Calculated properties

Calculations on In2Ag3LiBa2Ge2 (space group Pmm2, orthorhombic) with r2SCAN yield a formation energy of -0.34 eV atom⁻¹.
Calculations on Rh5HfY4 (space group P4/mmm, tetragonal) with PBEsol yield a formation energy of -0.82 eV atom⁻¹.
Calculations on Al8Ni4Co3Mn (space group I4/mmm, tetragonal) with r2SCAN (remark: doubtful) yield a K0 of 166 GPa.
Calculations on Ti4Pb3SrO12 (space group Amm2, orthorhombic) with r2SCAN yield a unit-cell parameter a of 7.733 Å, a b-axis lattice constant of 7.717 Å and a lattice parameter c of 8.632 Å.
With LDA, we obtain for the (100) surface of FePt2Ni (space group I-4m2) (5.6 Å film) a work function φ of 5.33 eV.
Calculations on Pd5Ba2B4 (space group C2/m, monoclinic) with HISS yield an electronic DOS in a window of about ±0.4 eV centered on the Fermi energy of 0.198 states/eV per atom.
Calculations on Ga substituting for Zn in CdZnSeTe (space group Pmn21) (1 in 8) with optPBE-vdW yield a theoretical E_gap (HOMO-LUMO) of 0.000 eV.
With HSE06, we obtain for the (110) surface of K3BAs2 (space group C2/c) (19.0 Å film) an ionization energy of 3.21 eV.
With HSE06, we obtain for an Al_B center in BaSb2B2O7 (space group R32, rhombohedral) (1 out of 6) (remark: doubtful: the cell isn't fully relaxed) a theoretical widest gap in the density of states around EF of 3.739 eV and a theoretical E_gap (HOMO-LUMO) of 3.739 eV.
Calculations on a Ti_In center in InAg2MgF7 (space group Imma, orthorhombic) (1 out of 4) with DD-r2SCANH (remark: doubtful) yield a theoretical widest gap in the density of states around EF of 3.739 eV and a theoretical E_gap (HOMO-LUMO) of 3.739 eV.
With r2SCAN+SOC, we obtain for the ordered InP0.5As0.5(100) surface (space group Pca21, orthorhombic) (7.3 Å thick layer) (remark: doubtful: it includes the strain energy of another functional's geometry) a surface energy of 0.32 J/m^2.
Calculations on an Al_Ge center (site 2 of 3) in ordered Sn0.125Ge0.75Si0.125 (space group I-4, tetragonal) (1 out of 24) with LDA (remark: doubtful: it includes the strain energy of another functional's geometry) yield a substitution energy of 0.33 eV.
With PBEsol, we obtain for Cu3La2Si (space group P63/mmc, hexagonal) a volume of 17.7 A^3/atom.
With LAK, we obtain for an Ag_Al center (6-fold site) in theta-Al2O3 (1 out of 12) a net spin magnetisation per cell of 2 Bohr magnetons and a max. atomic spin moment ms of 0.794 Bohr magnetons.
Calculations on the Bi2In3La(001) surface (space group C2/c, monoclinic) (9.2 Å thick layer) with PBEsol yield a surface energy of 0.39 J/m^2.
With r2SCAN, we obtain for the (010) surface of Hf3Pt2PdZnIn2 (space group Amm2) (6.4 Å film) a work function φ of 4.32 eV.